Calculated properties

bare wurtzite ZnO(10-10) surface, surface O atom (bonded to H and 3 Zn; 0.1 Å below the adsorbate-free surface's top heavy atom) beside reacted acetylacetone (enol) (split into C5H7O2 (on Zn) and H (on O)), adsorption density 0.75 nm⁻²
functional: r2SCAN+rVV10
remark: other products may be lower
d_O-H: 0.96 angstrom
min. O-Zn bond distance: 2.02 angstrom
length of the longest oxygen–zinc bond: 2.08 angstrom